Computed values

Crystal; Symmetry; Case; Method; DOS near E_F (about ±0.2 eV) [states/eV per atom]
Zr2Sn; I4/mmm, #139; (110) slab, 13.1 Å thin film; GAM; 1.279